Formula, Space group, System, Method, Remark, Result
RbMgAsBr3Cl3, P1, -, PBEsol, -, average high-frequency dielectric constant 3.413; n_∞ (orientational average) 1.847
YInV2O8, I-4, -, TASK, doubtful, effective mass of electrons 1.87 mₑ
Ba1 F6 Hf1, "R-3m, No. 166", -, r2SCAN+D3(BJ)-ATM, -, calculated E_g^dir 7.843 eV
Ni2CuAl, P4/mmm, -, MACE-MPA-0 (machine-learned potential), -, second-order elastic constant C44 132.2 GPa; Hill-averaged Poisson ratio 0.289; polycrystalline P-wave velocity 6.175 km/s; polycrystalline shear wave velocity 3.363 km/s; Debye temperature from elastic constants 492.5 K
Ba2 O2 Se1 Te1 Zn2, "P3m1, No. 156", -, r2SCAN, -, unit-cell parameter a 4.249 Å; lattice parameter c 12.51 Å; ρ 5.466 g/cm³; mean nearest-neighbour distance 2.243 Å
Hf1 S6 Ti2, "P-31m, No. 162", -, r2SCAN+D3(BJ), without LO-TO splitting, top zone-centre optical mode 358 cm^-1
Sr2Rh3Sn, R-3m, -, PBEsol, -, V/N 20.0 A^3/atom
YLuZnIn, I4/mmm, -, SevenNet-l3i5 (machine-learned potential), doubtful: it relaxed to a cell whose proportions differ from the given one's by over 8%, polycrystalline shear wave velocity 1.423 km/s; Debye temperature from elastic constants 165.4 K
Cu2 Ga2 Ge1, "P-3m1, No. 164", with the lattice vectors of Rh2Ga2Ge, HISS, -, electronic density of states near the Fermi level (within about 0.2 eV) 0.264 states/eV per atom
Li1 O1 Rb1, "F-43m, No. 216", -, r2SCAN, -, effective mass of electrons 0.43 mₑ
Fr1 In1 O2, "I-42d, No. 122", -, r2SCAN0, -, calculated E_g^dir 4.239 eV
O7 Si2 Sr1 Zr1, "Cmcm, No. 63", -, r2SCAN+D3(BJ), -, static ε_r 9.6
Heusler FeCo2Ge, -, uniaxial strain ∥ [111]: -0.8%, HSE06, -, V/N 11.6 A^3/atom
N1 Sc2, "R-3m, No. 166", -, vdW-DF-cx, -, formation enthalpy -1.41 eV per atom
4H-SnS2, -, biaxially strained by -1% in the (0001) plane, rev-vdW-DF2, -, V/N 22.8 A^3/atom
C11b Zr2Pd, -, -, r2SCAN, without LO-TO splitting, top zone-centre optical mode 231 cm^-1
Cs2 Ge1 H6 O6, "R-3, No. 148", -, r2SCAN, -, second-order elastic constant C33 16.06 GPa; second-order elastic constant C44 5.83 GPa; Hill-averaged Poisson ratio 0.353; polycrystalline P-wave velocity 2.652 km/s; polycrystalline shear wave velocity 1.263 km/s; Debye temperature from elastic constants 181.3 K
Br1 Ca4 I1 N2, "R-3m, No. 166", -, r2SCAN+SOC, -, V/N 21.6 A^3/atom
F6 Sr1 Zn2, "P-31m, No. 162", "+2% [1-100] uniaxial strain, lateral dimensions fixed", PBEsol, -, static ε_r 7.9
Ga4 Pb1, "I4/m, No. 87", -, HSE06, -, formation enthalpy 0.08 eV per atom
Al1 Ir2 Si1, "Fm-3m, No. 225", -, r2SCAN, -, electronic density of states near the Fermi level (within about 0.2 eV) 1.018 states/eV per atom; mean carrier speed at the Fermi energy 2.793 10⁵ m/s
C1 Ge2 Si5, "I-42m, No. 121", -, r2SCAN, -, V/N 17.7 A^3/atom
TaIrRhIn, I-4m2, -, r2SCAN, -, ρ 15.25 g/cm³; mean nearest-neighbour distance 2.791 Å; unit-cell parameter a 4.154 Å; lattice parameter c 7.457 Å; average of the 12 shortest interatomic distances from the Ta site 2.840 Å
Ba4 Cl3 H4 I1, "I4mm, No. 107", -, r2SCAN, -, static ε_r 10.2